Computed values

Formula & Symmetry & System & Method & Static refractive index in the independent-particle approximation & Static birefringence Δn (IPA) \\
\hline
ThTeF2 & Pmmn & gap: HSE06, wavelength: 500, thickness: 500 & r2SCAN+D4 with independent particles and HSE06's gap, at long wavelengths & 2.60 & 0.301 \\